Calculated properties

Hf2Ni3Si4 (space group P-3m1) | N12 | density of states within about 0.2 eV of the Fermi energy 0.357 states/eV per atom
Ga2In4P5As (space group P3m1) | hybrid DFT (HSE06) | computed Eg 0.9 eV
C2HBr5 (space group Pnma), pressurized to 1.5 GPa | PET-OMat-S+D3(BJ) (machine-learned potential) | cell volume per atom 23 Å³/atom
CoRh3Sb4S4 (space group R3), on the lattice of CoRh3As4S4 | DFT (r2SCAN) | reciprocal of the direction-averaged inverse hole effective mass 0.380 m₀
Y3Pd4As4 (space group Immm) | DFT (PBEsol) | cell volume per atom 19 Å³/atom
D1a WNi4 | r2SCAN+rVV10 | density of states within about 0.2 eV of the Fermi energy 0.865 states/eV per atom
CoIrNi2Cu2 (space group C2/m) | DFT (PBEsol) | magnetic moment per atom 0.5 μB/atom
TaIn2O4 (space group Imma) | DFT (PBEsol) | computed Eg 0.0 eV